Simulation summary

| compound | symmetry | theory | binding energy of the lowest singlet exciton by the Bethe-Salpeter equation [eV] | height of the first bright exciton above the lowest singlet [meV] | separation of the lowest singlet from the first that isn't dark [meV] | total oscillator strength of the first bright exciton [per nm³] | best-polarised oscillator strength of the first bright exciton [per nm³] |
|---|---|---|---|---|---|---|---|
| monoclinic Hg5Cl4 | C2/m, #12 | the Bethe-Salpeter equation (on r2SCAN's bands) | 0.374 | 0.000 | 0.000 | 4.83 | 14.5 |